The initial uptake of bis(ethylbenzene)molybdenum after the inhibitor (dimethylamino)trimethylsilane (100 Pa; a layer with a one-molecule gap in each cell wherever it stays) on uncovered Mo(110) vs. NH2/NH-terminated amorphous Si3N4 (4.3 and 4.3 per nm² respectively) (precursor pressure of 10 Pa) was studied in transition-state theory on r²SCAN+rVV10 (no better than guessing on published processes) (remark: this method missed its lab check on sticking probabilities; first steps on ideal surfaces, not a film's selectivity; one patch of a glass that a learned potential made; the slab has a lower form; this approach missed its lab check on selectivity; uptake on Mo(110) may be too high; uptake on Si3N4 is rough), where its log10 of the uptake rate on Mo(110) over that on Si3N4 (150 °C) equals 18.2, its log10 of the uptake rate on Mo(110) over that on Si3N4 (250 °C) equals 16.1 and its log10 of the uptake rate on Mo(110) over that on Si3N4 (350 °C) equals 14.6.